crystal; case; functional; remark; ¹⁷O quadrupole coupling constant (C_Q) [MHz]
amorphous oxide with a metal composition of In:Ga:Zn = 2:1:2; "O atom (bonded to 1 In and 3 Zn; 3.29 Å from the defect) at an O vacancy holding one H (charge +1; as H on metal; the missing O was bonded to 1 In, 1 Ga and 1 Zn; nearest metals Ga at 1.9 Å, Zn at 2.2 Å, Zn at 2.7 Å, In at 3.0 Å and Ga at 3.7 Å)"; LAK on r2SCAN geometries; "such values missed their lab check; a learned potential made the glass"; -2.71
amorphous In-Zn oxide (In:Zn = 1:3); "O atom (bonded to 4 Zn; 3.81 Å from the defect) at an O vacancy (charge 0; the missing O was bonded to 2 In and 2 Zn; nearest metals Zn at 1.8 Å, In at 2.2 Å, In at 2.2 Å, Zn at 2.4 Å and Zn at 3.1 Å)"; HSE06 on r2SCAN geometries; "such values missed their lab check; a learned potential made the glass; it may ionize in a larger cell"; -1.86